Calculated properties

* gallium telluride, two-dimensional (2D) nanosheet: HSE06@PBE conduction band minimum below the vacuum level 3.49 eV
* Ge2PtS3Se3, two-dimensional (2D) nanosheet: PBE (remark: doubtful) conduction band minimum below the vacuum level 4.95 eV
* InCr3O4Cl4, sheet, -0.75% biaxial strain in its plane: PBEsol (remark: doubtful) conduction band minimum below the vacuum level 4.46 eV
* BiSbSe3, two-dimensional (2D) nanosheet, under an in-plane biaxial strain of +2.4%: r2SCAN (remark: doubtful) conduction band minimum below the vacuum level 5.38 eV
* ScSbSe2Te, two-dimensional (2D) nanosheet: PBE (remark: doubtful) conduction band minimum below the vacuum level 4.76 eV
* ZrHfS4, two-dimensional (2D) nanosheet: HSE06@PBE conduction band minimum below the vacuum level 4.84 eV
* magnesium oxide, two-dimensional (2D) nanosheet: r2SCAN conduction band minimum below the vacuum level 1.65 eV
* GaInSe2, two-dimensional (2D) nanosheet: r2SCAN (remark: doubtful) conduction band minimum below the vacuum level 4.35 eV
* SnSSe, two-dimensional (2D) nanosheet, uniaxial strain ε_xx = +1.2%, x ∥ shortest lattice vector: r2SCAN (remark: doubtful) conduction band minimum below the vacuum level 5.45 eV
* Ga4Te2SeS, sheet, +1% uniaxial strain along a shortest lattice vector: LDA conduction band minimum below the vacuum level 4.16 eV
* PbSO4, sheet: PW91 conduction band minimum below the vacuum level 3.06 eV
* CrCoCl6, two-dimensional (2D) nanosheet: LDA conduction band minimum below the vacuum level 5.45 eV
* SnAsSe, two-dimensional (2D) nanosheet, cell parameters taken from GeAsSe: HSE06@PBE conduction band minimum below the vacuum level 3.37 eV
* CaHI, sheet, on the lattice of CaHBr: PBE0@PBE conduction band minimum below the vacuum level 1.68 eV
* GeBi2Te4, two-dimensional (2D) nanosheet, uniaxial strain ε_xx = -1%, x ∥ shortest lattice vector: SCAN (remark: doubtful) conduction band minimum below the vacuum level 4.29 eV
* cadmium chloride, two-dimensional (2D) nanosheet: PBEsol conduction band minimum below the vacuum level 3.90 eV
* Ge2PBr, two-dimensional (2D) nanosheet, uniaxial Δa/a_0 = +2.4% at fixed transverse dimensions, with a the shortest lattice vector: LDA conduction band minimum below the vacuum level 4.91 eV
* SnHfS2Se2, two-dimensional (2D) nanosheet, uniaxial strain ε_xx = +0.5%, x ∥ shortest lattice vector: HSEsol (remark: doubtful) conduction band minimum below the vacuum level 6.16 eV
* Bi3SbSe6, sheet, -1% uniaxial strain in its plane, at right angles to a shortest lattice vector: PBEsol conduction band minimum below the vacuum level 5.05 eV
* ZrSSe, two-dimensional (2D) nanosheet, under an in-plane biaxial strain of +1%: LDA (remark: doubtful) conduction band minimum below the vacuum level 5.19 eV
* In8Te4Se3S, sheet, +1.5% biaxial strain in its plane: PBE0@PBE (remark: doubtful) conduction band minimum below the vacuum level 3.72 eV
* Ga4TeSeS2, two-dimensional (2D) nanosheet: PBEsol (remark: doubtful) conduction band minimum below the vacuum level 4.04 eV
* MoWS4, two-dimensional (2D) nanosheet: PBE conduction band minimum below the vacuum level 5.72 eV
* ZrTiSn2S8, sheet, +0.75% biaxial strain in its plane: PBE conduction band minimum below the vacuum level 6.07 eV
* Ge4SSeTe2, two-dimensional (2D) nanosheet: rev-vdW-DF2 conduction band minimum below the vacuum level 3.86 eV
* PtSnS4, two-dimensional (2D) nanosheet: LDA conduction band minimum below the vacuum level 5.17 eV
* GeBiSbTe4, two-dimensional (2D) nanosheet: PBEsol (remark: doubtful) conduction band minimum below the vacuum level 4.79 eV
* Cr2I2ClBr3, two-dimensional (2D) nanosheet, under an in-plane biaxial strain of +0.5%: SCAN (remark: doubtful) conduction band minimum below the vacuum level 4.79 eV
* MoWO6, two-dimensional (2D) nanosheet, under an in-plane biaxial strain of +1%: r2SCAN (remark: doubtful) conduction band minimum below the vacuum level 7.47 eV
* MoZrS4, two-dimensional (2D) nanosheet, under an in-plane biaxial strain of +2%: RPBE conduction band minimum below the vacuum level 6.07 eV
* zirconium disulfide, two-dimensional (2D) nanosheet, under an in-plane biaxial strain of -1.5%: LDA conduction band minimum below the vacuum level 5.61 eV
* W3S4Se2, two-dimensional (2D) nanosheet, under an in-plane biaxial strain of +2.4%: HSE06@PBE (remark: doubtful) conduction band minimum below the vacuum level 3.60 eV